Simulation summary

At the r2SCAN+SOC level, a (001)-oriented surface of SrMg2Pt [Cmcm] (d_slab = 4.1 Å) (remark: doubtful: it includes the strain energy of another functional's geometry) shows a specific surface energy of 0.78 J/m^2.
According to PET-OMAD-S (machine-learned potential), a (110)-oriented surface of tungsten dioxide [Fm-3m] (d_slab = 8.6 Å) has a specific surface energy of 1.77 J/m^2.
According to rMS-RPBEl, a (010)-oriented surface of CaRh2B2 [Fddd] (d_slab = 9.2 Å) (remark: doubtful: it includes the strain energy of another functional's geometry) has a specific surface energy of 1.74 J/m^2.
According to PBEsol, a (100)-oriented surface of Ni5Zn2As [I4/mmm] (d_slab = 9.0 Å) has a specific surface energy of 1.89 J/m^2.
According to HSE06, a (001)-oriented surface of GaAlP2 [P2_1/m] (d_slab = 12.9 Å) has a specific surface energy of 0.36 J/m^2.
At the PBEsol level, a (110)-oriented surface of VMo [Pm-3m] (d_slab = 10.7 Å) shows a specific surface energy of 2.98 J/m^2.
According to PBEsol, a (010)-oriented surface of Sn5S6 [C2/m] (d_slab = 5.6 Å) has a specific surface energy of 0.67 J/m^2.
At the HISS level, the (110) surface of In2GeTe [I-42d] (4.5 Å film) (remark: doubtful: it includes the strain energy of another functional's geometry) shows a specific surface energy of 0.41 J/m^2.
At the r2SCAN level, a (100)-oriented surface of CoNi [Pnma] (d_slab = 8.5 Å) shows a specific surface energy of 2.39 J/m^2.
According to MACE-MPA-0 (machine-learned potential), a (001)-oriented surface of ScFe4P2 [P4_2/mnm] (d_slab = 7.0 Å) has a specific surface energy of 2.03 J/m^2.
At the r2SCAN+SOC level, a (10-10)-oriented surface of BaIrRh2In4 [R-3m] (d_slab = 5.2 Å) (remark: doubtful: it includes the strain energy of another functional's geometry) shows a specific surface energy of 1.00 J/m^2.
According to r2SCAN, the (100) surface of Cd2SnGeAs4 [I-4] (12.0 Å film) has a specific surface energy of 0.66 J/m^2.
At the SevenNet-0 (machine-learned potential) level, a (001)-oriented surface of UTcC2 [Pnma] (d_slab = 16.4 Å) shows a specific surface energy of 2.10 J/m^2.
At the SOGGA level, a (11-20)-oriented surface of In4P3As [P3m1] (d_slab = 6.3 Å) (remark: doubtful: it includes the strain energy of another functional's geometry) shows a specific surface energy of 0.62 J/m^2.
According to r2SCAN, a (11-20)-oriented surface of Mo2CoNiSi2 [R3m] (d_slab = 3.9 Å) has a specific surface energy of 2.05 J/m^2.
At the WC level, a (010)-oriented surface of Mg3Zn3Ga2 [Cmcm] (d_slab = 10.2 Å) (remark: doubtful: it includes the strain energy of another functional's geometry) shows a specific surface energy of 0.98 J/m^2.